Simulation summary

- F at an O vacancy near the interface of SiO₂ with Si-strained Si₀.₇₅Ge₀.₂₅(001), 0.3 Å into the Si0.75Ge0.25 from interface 1: TASK (remark: one site in one model; shallow levels aren't counted) lowest-energy charge state with the Fermi level at the Si₀.₇₅Ge₀.₂₅ valence band edge 1 e, equilibrium charge state with E_F at the conduction band edge of Si₀.₇₅Ge₀.₂₅ -1 e